DFT results

compound, system, theory, remark, result
gallium mononitride, "interstitial Ti atom (Ti_i), charge +2, spin 1, about C3v symmetry, nucleus: N with 4 Ga at 1.91 to 1.95 Å, 4.14 Å from the atom with the most spin, mean of 3 alike", HSE06, -, principal component of A(¹⁴N) with the smallest absolute value 1.31 MHz; nitrogen-14 hyperfine interaction tensor eigenvalue with the middle absolute value 1.31 MHz; A(¹⁴N) principal value (largest in magnitude) 1.74 MHz; core contribution to A_iso(¹⁴N) -0.08 MHz
aqueous cleavage of the Si-Si bond of SiH(OSiH3)(SiH3)-SiH3 (a cluster model of silicon's native oxide) by HF, "3 further explicit waters, etchant at 1 mol/L, associative path", ωB97M-V/SMD//B3LYP-D4, this method missed its lab check, ΔG‡ component at 25 °C from the electronic energy in vacuum 92.1 kJ mol⁻¹; continuum solvation component of the Gibbs free energy barrier at 25 °C -54.2 kJ mol⁻¹; contribution of the zero-point energy change to the free energy of activation at 25 °C -4.0 kJ mol⁻¹; thermal contribution to the activation enthalpy (excluding zero-point energy) at 25 °C -0.1 kJ mol⁻¹; entropic contribution (−TΔS‡) to the Gibbs free energy of activation at 25 °C 52.6 kJ mol⁻¹
amorphous Ta2O5 with 4.7 OH per nm², "reaction C4H12NSi* + H2 → C4H13NSi + H* at a full inhibitor layer of bis(dimethylamino)dimethylsilane (bound by SiMe2(NMe2)2 + H* → SiC4H12N* + C2H7N; 3.1 per nm²), 1.27 nm² cell", rev-vdW-DF2//r2SCAN+rVV10, "r2SCAN+rVV10 missed its lab check on layers' densities and losses; from a constrained structure, not a true saddle; one patch of a glass that a learned potential made; the slab has a lower form", activation energy from the adsorbed state 2.46 eV; transition-state energy relative to the separated reactants 2.42 eV
Ru(C2H5)Cl3(a) + H(a) → RuCl3(a) + C2H6(a) on RuAl(100) (Al-terminated), -, optB88-vdW//rev-vdW-DF2, the same calculation in rev-vdW-DF2 missed its lab check; a lower minimum lies just before the saddle, ΔE‡ from the separately adsorbed reactants 0.62 eV